Computed values

InP (F-43m) with F on 3.12% of the P sites (6.1×10²⁰ cm⁻³), periodic array of neutral dopants, at the undoped r2SCAN+rVV10 lattice, third-lowest competing form, site symmetry -43m; r2SCAN meta-GGA (remark: not checked against measurements); relative energy versus the ground-state form with site point symmetry mm2 0.69 eV; average F nearest-neighbor distance 2.427 Å; off-site displacement of the fluorine atom 0.00 Å